First-principles data

compound & symmetry & system & method & remark & result \\
\hline
amorphous ternary oxide containing indium and gallium in a mole ratio of 1 to 1 & - & In atom (neighbours O at 2.03, 2.06, 2.15, 2.17 and 2.21 Å; nearest metal Ga at 3.17 Å), undefected host, quenched structure no. 1 & r2SCAN ΔSCF & not checked against measurements; a learned potential made the glass & In 3d XPS binding energy shift vs. the mean over In atoms in the defect-free film -0.11 eV \\
non-crystalline Al2O3 layer over a non-crystalline InGaZnO4 underlayer & - & In atom (bonded to 6 O at 2.08 to 2.42 Å; 3.3 Å from the defect's centre; 4.4 Å into the amorphous InGaZnO4 from the interface) at a Ga vacancy with added 2 H (charge -1; 2.0 Å into the amorphous InGaZnO4 from the interface) in a stack & PBEsol ΔSCF on HSE06 geometries & atoms' shifts narrowly missed their lab check; one small model of the interface; includes a wider rearrangement of the stack; a lower structure may be missing & EB − ⟨EB⟩ for In 3d (average taken inside the amorphous InGaZnO4 without the defect) -0.13 eV; initial-state component of the In 3d binding-energy shift, referenced to the average peak position inside the pristine a-InGaZnO4 -0.13 eV; total minus initial-state In 3d BE shift, both measured from the mean line inside the amorphous InGaZnO4 with the defect absent 0.00 eV \\
low-density amorphous InGaZnO4 (5.24 g/cm³) & - & In atom (neighbours O at 2.10, 2.10, 2.11, 2.18 and 2.19 Å; nearest metal Zn at 2.96 Å), undefected host, quenched structure no. 8 & r2SCAN ΔSCF & not checked against measurements; a learned potential made the glass & In 3d XPS binding energy shift vs. the mean over In atoms in the defect-free film -0.36 eV \\
amorphous In-Ga-Zn-O (In:Ga:Zn = 10:1:1) & - & In atom (neighbours O at 2.01, 2.05, 2.08, 2.26 and 2.34 Å; nearest metal In at 3.27 Å; 2.51 Å from the defect) at an O vacancy (charge +2; the missing O was bonded to 3 In and 1 Zn; nearest metals In at 2.5 Å, In at 2.5 Å, In at 2.6 Å, Zn at 2.7 Å and In at 3.3 Å) & HSE06 ΔSCF on r2SCAN geometries & not checked against measurements; a learned potential made the glass; without the cell's charged background, about 0.2 eV higher per unit of positive charge & In 3d XPS binding energy shift vs. the mean over In atoms in the defect-free film 0.19 eV \\
amorphous In-Ga-Zn-O (In:Ga:Zn = 2:1:1) & - & In atom (with a share of the trapped electrons; neighbours O at 2.11, 2.17, 2.28, 2.40 and 2.44 Å; nearest metal Zn at 2.81 Å; 2.78 Å from the defect) at interstitial H (charge -1; as a hydroxyl; nearest metals Ga at 2.3 Å, Zn at 2.5 Å, In at 2.7 Å, In at 2.8 Å and Zn at 2.8 Å) & HSE06 ΔSCF on r2SCAN geometries & not checked against measurements; a learned potential made the glass; it may ionize in a larger cell; metals trap two of the electrons, and in HSE06 such forms are almost never as stable as charge +1; includes a lasting rearrangement of the glass; without the cell's charged background, about 0.2 eV higher per unit of positive charge & In 3d XPS binding energy shift vs. the mean over In atoms in the defect-free film -0.08 eV \\
amorphous ternary oxide containing indium and zinc in a mole ratio of 5 to 1 & - & metal atom (of those within 4 Å) whose 1s level changes most at interstitial H (charge +1) & HSE06 ΔSCF on r2SCAN geometries & not checked against measurements; a learned potential made the glass; without the cell's charged background, about 0.2 eV higher per unit of positive charge & average In 3d binding energy shift for 5 sites occupied by In, with respect to the In average in the defect-free film 0.28 eV; lower end of the range of In 3d binding-energy shifts ΔEb at 5 In sites (zero at the In mean of the film without defects) 0.20 eV; highest indium 3d binding-energy shift among the 5 sites occupied by indium, with that element's mean in the defect-free film taken as zero 0.37 eV \\
amorphous In-Ga-Zn oxide (In:Ga:Zn = 4:2:3) & - & In atom (with a share of the trapped electrons; neighbours O at 2.13, 2.17 and 2.25 Å; nearest metal In at 2.95 Å; 1.88 Å from the defect) at an O vacancy holding one H (charge -1; as H on metal; the missing O was bonded to 3 In and 1 Zn; nearest metals In at 1.9 Å, In at 2.2 Å, In at 2.2 Å, In at 2.4 Å and Zn at 2.9 Å) & r2SCAN ΔSCF & not checked against measurements; a learned potential made the glass; it may ionize in a larger cell; metals trap two of the electrons, and in HSE06 such forms are almost never as stable as charge +1; without the cell's charged background, about 0.2 eV higher per unit of positive charge & In 3d XPS binding energy shift vs. the mean over In atoms in the defect-free film -0.52 eV \\
amorphous ternary oxide containing indium and zinc in a mole ratio of 1 to 1 & - & In atom (with a share of the trapped electrons; neighbours O at 2.13, 2.18, 2.18 and 2.45 Å; nearest metal In at 2.80 Å; 5.24 Å from the defect) at interstitial H (charge -1; as a hydroxyl; nearest metals In at 2.6 Å, In at 2.6 Å, Zn at 2.7 Å, In at 2.7 Å and Zn at 2.7 Å) & r2SCAN ΔSCF & not checked against measurements; a learned potential made the glass; the structure isn't a minimum in HSE06; it may ionize in a larger cell; metals trap two of the electrons, and in HSE06 such forms are almost never as stable as charge +1; includes a lasting rearrangement of the glass; without the cell's charged background, about 0.2 eV higher per unit of positive charge & In 3d XPS binding energy shift vs. the mean over In atoms in the defect-free film -0.49 eV \\
amorphous In-Ga-Zn-O (In:Ga:Zn = 5:1:3) & - & In atom (with a share of the trapped electrons; neighbours O at 2.17, 2.21 and 2.30 Å; nearest metal In at 2.94 Å; 1.35 Å from the defect) at an O vacancy (charge 0; the missing O was bonded to 2 In and 1 Zn; nearest metals In at 1.4 Å, In at 2.1 Å, Zn at 2.2 Å, In at 3.2 Å and Zn at 3.3 Å) & r2SCAN ΔSCF & not checked against measurements; a learned potential made the glass & In 3d XPS binding energy shift vs. the mean over In atoms in the defect-free film 0.15 eV \\
amorphous In-Ga-Zn oxide (In:Ga:Zn = 2:3:1) & - & In atom (with a share of the trapped electrons; neighbours O at 2.11, 2.16 and 2.21 Å; nearest metal Ga at 2.68 Å; 3.5 Å from the defect) at interstitial H (charge -1; as a hydroxyl; nearest metals Ga at 2.4 Å, In at 2.6 Å, Ga at 2.6 Å, In at 3.0 Å and Zn at 3.1 Å) & HSE06 ΔSCF on r2SCAN geometries & not checked against measurements; a learned potential made the glass; metals trap two of the electrons, and in HSE06 such forms are almost never as stable as charge +1; without the cell's charged background, about 0.2 eV higher per unit of positive charge & In 3d XPS binding energy shift vs. the mean over In atoms in the defect-free film -0.38 eV \\
amorphous ternary oxide containing indium and zinc in a mole ratio of 1 to 2 & - & In atom (with a share of the trapped electrons; neighbours O at 2.08, 2.09 and 2.14 Å; nearest metal Zn at 2.77 Å; 1.24 Å from the defect) at an O vacancy (charge 0; the missing O was bonded to 3 In and 1 Zn; nearest metals In at 1.2 Å, Zn at 2.1 Å, In at 2.3 Å, In at 3.1 Å and In at 3.2 Å) & r2SCAN ΔSCF & not checked against measurements; a learned potential made the glass; the structure isn't a minimum in HSE06 & In 3d XPS binding energy shift vs. the mean over In atoms in the defect-free film -0.52 eV \\
amorphous In-Ga-Zn-O (In:Ga:Zn = 4:1:1) & - & In atom (with a share of the trapped electrons; neighbours O at 2.18, 2.19, 2.23 and 2.56 Å; nearest metal In at 2.95 Å; 1.73 Å from the defect) at an O vacancy holding one H (charge -1; as H on metal; the missing O was bonded to 2 In and 1 Ga; nearest metals In at 1.7 Å, In at 1.8 Å, In at 2.1 Å, In at 3.0 Å and In at 3.6 Å) & r2SCAN ΔSCF & not checked against measurements; a learned potential made the glass; it may ionize in a larger cell; metals trap two of the electrons, and in HSE06 such forms are almost never as stable as charge +1; without the cell's charged background, about 0.2 eV higher per unit of positive charge & In 3d XPS binding energy shift vs. the mean over In atoms in the defect-free film -0.27 eV \\
CuAu-type In0.5Ga0.5As & - & As_i, In and Ga in alternate (001) planes (the real alloy is mostly random), charge +1, atom: In with 4 As at 2.63 to 2.69 Å, 4.1 Å from the defect & HSE06 ΔSCF on r2SCAN geometries & such values missed their lab check, which had only other elements; one k-point can split like atoms by about 0.3 eV & binding-energy shift of the In 3d photoemission peak from its position in the defect-free material 0.34 eV \\
amorphous In-Ga-Zn-O (In:Ga:Zn = 2:2:1) & - & In atom (with a share of the trapped electrons; neighbours O at 2.13, 2.15, 2.16 and 2.44 Å; nearest metal Ga at 2.69 Å; 3.5 Å from the defect) at interstitial H (charge -1; as a hydroxyl; nearest metals Zn at 2.5 Å, In at 2.6 Å, In at 2.6 Å, Zn at 2.9 Å and Ga at 3.0 Å) & r2SCAN ΔSCF & not checked against measurements; a learned potential made the glass; metals trap two of the electrons, and in HSE06 such forms are almost never as stable as charge +1; includes a lasting rearrangement of the glass; without the cell's charged background, about 0.2 eV higher per unit of positive charge & In 3d XPS binding energy shift vs. the mean over In atoms in the defect-free film -0.39 eV \\
amorphous ternary oxide containing indium and gallium in a mole ratio of 2 to 1 & - & In atom (neighbours O at 2.02, 2.09, 2.10, 2.19 and 2.29 Å; nearest metal In at 3.22 Å; 2.44 Å from the defect) at an O vacancy (charge +2; the missing O was bonded to 1 In and 2 Ga; nearest metals Ga at 2.1 Å, In at 2.4 Å, Ga at 2.6 Å, In at 3.3 Å and In at 3.3 Å) & r2SCAN ΔSCF & not checked against measurements; a learned potential made the glass; without the cell's charged background, about 0.2 eV higher per unit of positive charge & In 3d XPS binding energy shift vs. the mean over In atoms in the defect-free film 0.09 eV \\
amorphous In-Ga-Zn-O (In:Ga:Zn = 3:1:2) & - & In atom (neighbours O at 2.04, 2.09, 2.11, 2.17 and 2.23 Å; nearest metal Zn at 2.98 Å), undefected host, quenched structure no. 7 & r2SCAN ΔSCF & not checked against measurements; a learned potential made the glass & In 3d XPS binding energy shift vs. the mean over In atoms in the defect-free film 0.05 eV \\
amorphous HfO2 on amorphous In3GaZn2O8 & - & In atom (bonded to 5 O at 2.05 to 2.20 Å; 5.2 Å into the amorphous In3GaZn2O8 from the interface) in a stack & PBEsol ΔSCF on HSE06 geometries & atoms' shifts narrowly missed their lab check; one small model of the interface & In 3d binding energy shift relative to the average inside the amorphous In3GaZn2O8 -0.09 eV; In 3d binding-energy shift in the initial-state approximation, referenced to the mean line inside the amorphous In3GaZn2O8 layer -0.09 eV; final-state screening component of the In 3d XPS shift from the mean line in the bulk-like region of the amorphous In3GaZn2O8 0.00 eV \\
amorphous In-Ga-Zn-O (In:Ga:Zn = 3:2:1) & - & In atom (neighbours O at 2.06, 2.09, 2.15, 2.18 and 2.34 Å; nearest metal Zn at 3.01 Å), undefected host, quenched structure no. 2 & HSE06 ΔSCF on r2SCAN geometries & not checked against measurements; a learned potential made the glass & In 3d XPS binding energy shift vs. the mean over In atoms in the defect-free film 0.26 eV \\
In0.5Al0.5As coherently grown on (001)-oriented In0.5Ga0.5As & - & In atom (bonded to 4 As at 2.62 Å; 8.1 Å into the In0.5Ga0.5As from the interface) in a stack & HSE06 ΔSCF & atoms' shifts narrowly missed their lab check; one small model of the interface; the alloy is an ordered stand-in & ΔEB(In 3d) referenced to the average line position inside the In0.5Ga0.5As 0.00 eV \\
non-crystalline HfO2 layer over a non-crystalline In2O3 underlayer & - & In atom (bonded to 6 O at 2.16 to 2.36 Å; 7.0 Å into the amorphous In2O3 from the interface) in a stack & PBEsol ΔSCF on HSE06 geometries & atoms' shifts narrowly missed their lab check; one small model of the interface & In 3d binding energy shift relative to the average inside the amorphous In2O3 0.19 eV; In 3d binding-energy shift in the initial-state approximation, referenced to the mean line inside the amorphous In2O3 layer 0.20 eV; final-state screening component of the In 3d XPS shift from the mean line in the bulk-like region of the amorphous In2O3 -0.01 eV \\
amorphous In-Ga oxide (In:Ga = 1:5) & - & In atom (with a share of the trapped electrons; neighbours O at 2.18, 2.18, 2.23 and 2.42 Å; nearest metal Ga at 2.64 Å; 1.52 Å from the defect) at an O vacancy (charge 0; the missing O was bonded to 1 In and 2 Ga; nearest metals In at 1.5 Å, Ga at 1.8 Å, Ga at 2.5 Å, Ga at 3.4 Å and Ga at 3.7 Å) & HSE06 ΔSCF on r2SCAN geometries & not checked against measurements; a learned potential made the glass & In 3d XPS binding energy shift vs. the mean over In atoms in the defect-free film -0.10 eV \\
Al2O3 on As-terminated In0.5Ga0.5As(001) & - & In atom (bonded to 4 As at 2.58 to 2.84 Å; 2.3 Å into the In0.5Ga0.5As from the interface) in a stack & PBEsol ΔSCF on HSE06 geometries & atoms' shifts narrowly missed their lab check; one small model of the interface; the alloy is an ordered stand-in & ΔEB(In 3d) referenced to the average line position inside the In0.5Ga0.5As 0.07 eV; In 3d BE shift due to initial-state effects, relative to the average BE inside the In0.5Ga0.5As 0.07 eV; electronic relaxation contribution to the In 3d BE shift from the average over interior indium atoms of the In0.5Ga0.5As 0.00 eV \\
amorphous In-Ga-Zn-O (In:Ga:Zn = 2:1:2) & - & In atom (neighbours O at 2.03, 2.14, 2.15 and 2.63 Å; H at 1.75 Å; nearest metal In at 2.99 Å; 1.75 Å from the defect) at an O vacancy holding one H (charge +1; as H on metal; the missing O was bonded to 2 In and 2 Zn; nearest metals In at 2.1 Å, In at 2.3 Å, Zn at 2.5 Å, Zn at 3.1 Å and In at 3.7 Å) & r2SCAN ΔSCF & not checked against measurements; a learned potential made the glass; without the cell's charged background, about 0.2 eV higher per unit of positive charge & In 3d XPS binding energy shift vs. the mean over In atoms in the defect-free film 0.01 eV \\
Si & - & In_Si-In_Si, charge 0, atom: In with 3 Si at 2.49 to 2.50 Å and 1 In at 3.00 Å, part of the defect & HSE06 ΔSCF on r2SCAN geometries & such values missed their lab check, which had only other elements; one k-point can split like atoms by about 0.3 eV; less sure, as charge may have moved towards the hole & In 3d core-level binding energy shift relative to substitutional In on the Si site in charge state -1 1.10 eV \\
zinc-blende InP & F-43m & interstitial P, charge +1, atom: In with 3 P at 2.45 to 2.48 Å, part of the defect & PBEsol ΔSCF on r2SCAN geometries & such values missed their lab check, which had only other elements; one k-point can split like atoms by about 0.3 eV & binding-energy shift of the In 3d photoemission peak from its position in the defect-free material 0.51 eV \\
amorphous In-Ga-Zn-O (In:Ga:Zn = 2:1:3) & - & In atom (with a share of the trapped electrons; neighbours O at 2.17, 2.20, 2.38 and 2.52 Å; nearest metal Zn at 2.80 Å; 1.74 Å from the defect) at an O vacancy (charge 0; the missing O was bonded to 1 In, 1 Ga and 2 Zn; nearest metals Zn at 1.7 Å, In at 1.7 Å, Ga at 2.0 Å, Zn at 2.4 Å and Zn at 3.5 Å) & r2SCAN ΔSCF & not checked against measurements; a learned potential made the glass; it may ionize in a larger cell; includes a lasting rearrangement of the glass & In 3d XPS binding energy shift vs. the mean over In atoms in the defect-free film -0.47 eV \\
amorphous In-Ga-Zn-O (In:Ga:Zn = 1:1:2) & - & In atom (neighbours O at 2.14, 2.16, 2.17, 2.23, 2.28 and 2.31 Å; nearest metal Zn at 2.79 Å; 3.24 Å from the defect) at interstitial H (charge +1; as a hydroxyl; nearest metals Zn at 2.3 Å, Ga at 2.4 Å, Ga at 2.7 Å, Zn at 2.9 Å and Zn at 3.1 Å) & HSE06 ΔSCF on r2SCAN geometries & not checked against measurements; a learned potential made the glass; includes a lasting rearrangement of the glass; without the cell's charged background, about 0.2 eV higher per unit of positive charge & In 3d XPS binding energy shift vs. the mean over In atoms in the defect-free film 0.00 eV \\
bixbyite In2O3 & Ia-3, No. 206 & Cl_O, charge +1, atom: In with 5 O at 2.07 to 2.20 Å and 1 Cl at 2.49 Å, 2.5 Å from the defect & r2SCAN ΔSCF & such values missed their lab check, which had only other elements & In 3d BE shift referenced to the same crystallographic site in the pristine host 0.71 eV; ΔEB(In 3d) relative to the perfect-crystal In site average 0.67 eV; initial-state contribution to the In 3d core-level shift relative to the same site in the perfect crystal 0.78 eV; final-state contribution to the In 3d core-level shift relative to the same site in the perfect crystal -0.07 eV \\
amorphous In-Ga-Zn-O (In:Ga:Zn = 5:1:6) & - & In atom (with a share of the trapped electrons; neighbours O at 2.11, 2.13, 2.16 and 2.65 Å; nearest metal In at 2.78 Å; 4.52 Å from the defect) at interstitial H (charge -1; as a hydroxyl; nearest metals Zn at 2.4 Å, In at 2.6 Å, In at 2.8 Å, In at 2.9 Å and In at 3.1 Å) & LAK ΔSCF on r2SCAN geometries & not checked against measurements; a learned potential made the glass; metals trap two of the electrons, and in HSE06 such forms are almost never as stable as charge +1; includes a lasting rearrangement of the glass; without the cell's charged background, about 0.2 eV higher per unit of positive charge & In 3d XPS binding energy shift vs. the mean over In atoms in the defect-free film -0.25 eV \\
amorphous ternary oxide containing indium and zinc in a mole ratio of 1 to 3 & - & In atom (with a share of the trapped electrons; neighbours O at 2.13, 2.24 and 2.26 Å; nearest metal Zn at 2.66 Å; 2.48 Å from the defect) at interstitial H (charge -1; as a hydroxyl; nearest metals Zn at 2.4 Å, Zn at 2.4 Å, In at 2.5 Å, In at 2.6 Å and Zn at 3.4 Å) & LAK ΔSCF on r2SCAN geometries & not checked against measurements; a learned potential made the glass; it may ionize in a larger cell; metals trap two of the electrons, and in HSE06 such forms are almost never as stable as charge +1; without the cell's charged background, about 0.2 eV higher per unit of positive charge & In 3d XPS binding energy shift vs. the mean over In atoms in the defect-free film -0.60 eV \\
amorphous In-Ga-Zn oxide (In:Ga:Zn = 1:3:6) & - & In atom (neighbours O at 2.10, 2.12, 2.16, 2.19 and 2.35 Å; nearest metal Ga at 2.87 Å; 3.74 Å from the defect) at an O vacancy (charge +2; the missing O was bonded to 2 Ga and 1 Zn; nearest metals Ga at 1.8 Å, Zn at 2.0 Å, Ga at 2.7 Å, Zn at 3.0 Å and Zn at 3.5 Å) & r2SCAN ΔSCF & not checked against measurements; a learned potential made the glass; includes a lasting rearrangement of the glass; without the cell's charged background, about 0.2 eV higher per unit of positive charge & In 3d XPS binding energy shift vs. the mean over In atoms in the defect-free film 0.53 eV \\
amorphous In-Zn oxide (In:Zn = 2:1) & - & In atom (with a share of the trapped electrons; neighbours O at 2.04, 2.18 and 2.31 Å; nearest metal In at 2.71 Å; 3.06 Å from the defect) at interstitial H (charge -1; as a hydroxyl; nearest metals Zn at 2.2 Å, In at 2.6 Å, Zn at 2.9 Å, In at 3.1 Å and In at 3.1 Å) & HSE06 ΔSCF on r2SCAN geometries & not checked against measurements; a learned potential made the glass; the structure isn't a minimum in HSE06; it may ionize in a larger cell; metals trap two of the electrons, and in HSE06 such forms are almost never as stable as charge +1; includes a lasting rearrangement of the glass; without the cell's charged background, about 0.2 eV higher per unit of positive charge & In 3d XPS binding energy shift vs. the mean over In atoms in the defect-free film -0.13 eV \\